First-principles data

- LuPdGe (space group Imm2), r2SCAN structure, axes a < c < b: PBEsol + Boltzmann transport with a constant mean free path (remark: not checked against measurements) transverse Lorentz-force magnetoresistance Δρ/ρ (mean over three axes, B × MFP = 100 T nm) 3.8 %, transverse Lorentz-force magnetoresistance Δρ/ρ (mean over three axes, B × MFP = 1000 T nm) 100 %, relative resistivity change from orbital motion in a longitudinal magnetic field, averaged over three axes at Bℓ = 100 T nm 1.5 %, relative resistivity change from orbital motion in a longitudinal magnetic field, averaged over three axes at Bℓ = 1000 T nm 25 %